ordered Sn₀.₅Ge₀.₅Se₂ (P2₁/c, no. 14), uniaxial strain ε = +0.8% along [010] | DFT-LDA | strain energy Es: 0.010 meV atom⁻¹ | uniaxial stress (tension positive): 0.144 GPa
ordered Ge₀.₁₂₅Si₀.₈₇₅ (P4̄3m, no. 215), uniaxial strain ε = -1% along [111] | DFT (PBE) | strain energy Es: 1.150 meV atom⁻¹ | uniaxial stress (tension positive): -1.733 GPa
Y₂C₂N₄O (C2/c, no. 15), +1% biaxial strain in (001), no Poisson relaxation | MACE-MPA-0 (machine-learned potential) | strain energy Es: 2.353 meV atom⁻¹ | average in-plane normal stress (+ tensile, − compressive): 2.938 GPa
Cd₂PI (P3m1, no. 156), (0001)-plane biaxial strain: -0.8% | rev-vdW-DF2 | strain energy Es: 1.404 meV atom⁻¹ | average in-plane normal stress (+ tensile, − compressive): -0.744 GPa
NiCo₃Si₈ (Pm3̄m, no. 221), uniaxial strain ε = +1.6% along [001] | PET-MAD-S 1.6 (machine-learned potential) | strain energy Es: 1.242 meV atom⁻¹ | uniaxial stress (tension positive): 2.054 GPa
GeScSb₃S₇ (P3m1, no. 156), uniaxial strain ε = -1% along [0001] | DFT (PBEsol) (remark: doubtful: it includes the strain energy of another functional's geometry) | strain energy Es: -1.003 meV atom⁻¹
SnSi₂Ge₃ (I4̄m2, no. 119), (001)-plane biaxial strain: +1.5% | PET-OMAD-S (machine-learned potential) | strain energy Es: 3.084 meV atom⁻¹ | average in-plane normal stress (+ tensile, − compressive): 1.365 GPa
Al₃GaSc₂N₆ (Cm, no. 8), uniaxial strain ε = +1% along [001] | DFT (PBEsol) | strain energy Es: 0.722 meV atom⁻¹ | uniaxial stress (tension positive): 2.052 GPa
TiPtMgO₄ (Imma, no. 74), uniaxial strain ε = -2% along [001] | MACE-MPA-0 (machine-learned potential) | strain energy Es: 0.661 meV atom⁻¹ | uniaxial stress (tension positive): -0.788 GPa
Mg₅CdTe₆ (C2, no. 5), uniaxial strain ε = -1% along [010] | PET-MAD-S 1.6 (machine-learned potential) | strain energy Es: 0.493 meV atom⁻¹ | uniaxial stress (tension positive): -0.613 GPa
Ir₂B₃ (C2/m, no. 12), uniaxial strain ε = -0.75% along [001] | PET-OMAD-S (machine-learned potential) | strain energy Es: 0.507 meV atom⁻¹ | uniaxial stress (tension positive): -2.150 GPa
HfTiS2Se2, sheet, -0.8% biaxial strain in its plane | DFT (r2SCAN) | strain energy Es: 1.484 meV atom⁻¹ | avg. in-plane σ2D (tension > 0): -0.803 N/m
ordered Mg₀.₅Zn₀.₅O (P4̄m2, no. 115), (001)-plane biaxial strain: +1% | DFT-LDA | strain energy Es: 0.658 meV atom⁻¹ | average in-plane normal stress (+ tensile, − compressive): 0.954 GPa
NbZrHf₂O₈ (Pmm2, no. 25), under uniaxial strain of +2.4% in the [001] direction, other dimensions fixed | MACE-MPA-0 (machine-learned potential) | strain energy Es: 5.777 meV atom⁻¹ | uniaxial stress (tension positive): 6.439 GPa
10H-zinc(II) sulfide, (101̄0)-plane biaxial strain: +3% | PET-OMat-S (machine-learned potential) | strain energy Es: 14.19 meV atom⁻¹ | average in-plane normal stress (+ tensile, − compressive): 3.634 GPa
Sc3InGaN5 (Cm), -2.4% biaxial strain in the (001) plane | PET-OMat-S (machine-learned potential) | strain energy Es: 14.62 meV atom⁻¹ | average in-plane normal stress (+ tensile, − compressive): -8.787 GPa
Fe₂Mn (Cmmm, no. 65), (001)-plane biaxial strain: +1.5% | MEAM (force field) | strain energy Es: 4.985 meV atom⁻¹ | average in-plane normal stress (+ tensile, − compressive): 4.330 GPa
Chevrel-phase Mo₆LiSe₈, -4.5% biaxial strain in (0001), no Poisson relaxation | PET-MAD-S 1.6 (machine-learned potential) | strain energy Es: 23.59 meV atom⁻¹ | average in-plane normal stress (+ tensile, − compressive): -4.591 GPa
Zn₄Mg₃O₇ (Imm2, no. 44), shear strain of +1.5% between the [010] and [100] directions | MACE-MPA-0+D3(BJ) (machine-learned potential) | strain energy Es: 0.176 meV atom⁻¹ | σ_shear: 0.314 GPa
anatase titanium(IV) oxide, under uniaxial strain of +1% in the [110] direction, other dimensions fixed | DFT (PBE) | strain energy Es: 0.885 meV atom⁻¹ | uniaxial stress (tension positive): 2.855 GPa
InGa2Al2P5 (R3m), -3% biaxial strain in the (11-20) plane | GFN1-xTB (tight binding) | strain energy Es: 18.21 meV atom⁻¹ | average in-plane normal stress (+ tensile, − compressive): -4.362 GPa
ordered Si₀.₅Ge₀.₂₅Sn₀.₂₅ (P4̄m2, no. 115), (001)-plane biaxial strain: -2% | PET-MAD-S 1.6 (machine-learned potential) | strain energy Es: 6.703 meV atom⁻¹ | average in-plane normal stress (+ tensile, − compressive): -2.261 GPa
Mg2ZnO3 (P-3m1), -0.5% biaxial strain in the (11-20) plane | rigid-ion Morse (force field) | strain energy Es: 0.522 meV atom⁻¹ | average in-plane normal stress (+ tensile, − compressive): -1.802 GPa
ordered Sn₀.₅Ge₁.₅SiN₄ (Pm, no. 6), uniaxial strain ε = -0.8% along [010] | DFT (PBEsol) | strain energy Es: 0.968 meV atom⁻¹ | uniaxial stress (tension positive): -3.023 GPa
scandium monotelluride (ScTe) (P6₃/mmc, no. 194), uniaxial strain ε = +1% along [0001] | DFT (r2SCAN) | strain energy Es: 0.422 meV atom⁻¹ | uniaxial stress (tension positive): 0.575 GPa
Sc₃Y₂N₅ (R3̄m, no. 166), uniaxial strain ε = -3% along [0001] | PET-OMAD-S (machine-learned potential) | strain energy Es: 12.12 meV atom⁻¹ | uniaxial stress (tension positive): -10.18 GPa
ordered Sc₀.₈In₀.₂N (I4/mmm, no. 139), uniaxial strain ε = +2% along [110] | DFT (PBEsol) | strain energy Es: 4.272 meV atom⁻¹ | uniaxial stress (tension positive): 5.929 GPa
ScGe₂SbTe₅ (P3m1, no. 156), (0001)-plane biaxial strain: -0.8% | B3LYP (remark: doubtful: it includes the strain energy of another functional's geometry) | strain energy Es: 3.278 meV atom⁻¹
Sn₂NiCu₅ (Pm, no. 6), uniaxial strain ε = +1.6% along [001] | PET-OMat-S (machine-learned potential) | strain energy Es: 1.095 meV atom⁻¹ | uniaxial stress (tension positive): 1.474 GPa
Ga₂InN₃ (P6₃mc, no. 186), (0001)-plane biaxial strain: -1.5% | GFN1-xTB (tight binding) | strain energy Es: 3.686 meV atom⁻¹ | average in-plane normal stress (+ tensile, − compressive): -2.822 GPa
CuInGeSe4 (I-4), -1% biaxial strain in the (001) plane | DFT (r2SCAN) | strain energy Es: 0.700 meV atom⁻¹ | average in-plane normal stress (+ tensile, − compressive): -0.403 GPa
GaAlAsSb (R3m), +0.8% biaxial strain in the (0001) plane | PET-OMAD-S (machine-learned potential) | strain energy Es: 1.138 meV atom⁻¹ | average in-plane normal stress (+ tensile, − compressive): 0.887 GPa